{"formula": "InTi5S8", "sg": "C2/m", "xc": "r²SCAN", "elastic constant (C46) [GPa]": 7.7}
{"formula": "tetragonal Cu₂AuZn", "sg": "P4/mmm, tetragonal", "xc": "r²SCAN", "elastic constant (C11) [GPa]": 183, "elastic constant (C12) [GPa]": 132, "elastic constant (C13) [GPa]": 132, "elastic constant (C33) [GPa]": 178, "elastic constant (C44) [GPa]": 64.9, "elastic constant (C66) [GPa]": 61.2}